DFT results

gaseous HfF4(py)⁺, doublet, in loosely held pieces, cation of: tetrafluoro(pyridine)hafnium by ωB97X-D3(BJ) → Hf-F distance (min.) 1.889 angstrom, r(Hf-N) 3.762 angstrom
gaseous HfF3(NH3)⁻, singlet, anion of: amminetrifluorohafnium by ωB97X-D3(BJ) → shortest distance from the central hafnium atom to a ligand fluorine atom 1.956 angstrom, longest center-to-ligand Hf–F distance 1.988 angstrom, r(Hf-N) 2.387 angstrom, min ∠F-Hf-F 103 degrees, ∠(F–Hf–F)_max 154 degrees, F-Hf-N bond angle (min.) 77 degrees